Simulation summary

AlO₆ScZn₃ (#160) by SevenNet-0 (machine-learned potential) → modulus of rigidity (Hill average) 52.07 GPa, VRH Young's modulus 140.3 GPa, C11 225.0 GPa, C12 123.3 GPa, C13 105.5 GPa, C33 258.8 GPa
Pt2NiCu9 (Cmmm) by EAM (force field) → modulus of rigidity (Hill average) 57.54 GPa, VRH Young's modulus 153.5 GPa, ν (Hill average) 0.334, polycrystalline longitudinal elastic wave velocity vl 4.366 km/s, transverse sound velocity vt of the polycrystalline aggregate 2.180 km/s, θD^el 321.0 K